Calculated properties

According to r2SCAN+rVV10, MnCaSrSe3 (Pnma, orthorhombic) has a calculated band gap of 1.9 eV. At the r2SCAN level, Pt2GaAl3 (Pmc21) shows a product of resistivity and electron mean free path along the least favourable axis of 17.0 ×10⁻¹⁶ Ω m². At the r2SCAN+rVV10 level, Bi9Al4Ba7 (Pmmn, orthorhombic) shows an avg. Bader charge (Ba) of 1.30 e, an avg. Bader charge (Al) of 1.29 e and an avg. Bader charge (Bi) of -1.58 e. According to r2SCAN shifted to the HSE06 gap+SOC, USrBa2O6 (R-3, rhombohedral) has a zero-frequency electronic refractive index of 1.92, an ε∞ of 3.69, a refractive index at 589 nm of 1.96, a zero-frequency electronic birefringence Δn(0) of 0.024, an optical anisotropy Δn (589 nm) of 0.026 and a Vd of 37. According to r2SCAN+rVV10, Au2AgGeSe4 (I222, orthorhombic) has an average volume per atom of 24 Å³ per atom. At the r2SCAN level, ZrHf2As2 (P4/mbm, tetragonal) shows a density of states at the Fermi level with spin-orbit coupling of 0.45 per eV per atom. At the r2SCAN level, Au6RhTi2 (C2/m, monoclinic) shows a partial DOS of Ti 3d states at EF per eV and Ti atom of 1.21, a partial DOS of Rh 4d states at EF per eV and Rh atom of 0.34 and a partial DOS of Au 5d states at EF per eV and Au atom of 0.090. At the r2SCAN level, Sc6RhSb2 (P-62m) shows a magnetic polarization J of 0.20 T and a spin polarization P at the Fermi energy of 14 %. According to r2SCAN+rVV10, GaPd2Ba6 (Fmmm, orthorhombic) has an ωp of 2.10 eV, an RMS Fermi velocity of 3.33 ×10⁵ m/s, a ρ·λ of 38.8 ×10⁻¹⁶ Ω m², a minimum plasma frequency of 1.73 eV, a maximum plasma frequency of 2.57 eV and a ρ0λ along the best axis of 26.1 ×10⁻¹⁶ Ω m². According to r2SCAN, Sc6Co7Al16 (Fm-3m) has an electronic density of states at the Fermi level N(EF) of 0.37 per eV per atom. At the r2SCAN+U level, OsMnNa2O6 (I4/m, tetragonal) shows a L* of 64, a CIELAB a* of -2, a CIELAB b* of -5 and a C* value in CIELAB color space of 6. At the r2SCAN level, Ca2ZnGa2 (C2/m) shows an elastic tensor component C46 of 4.0 GPa.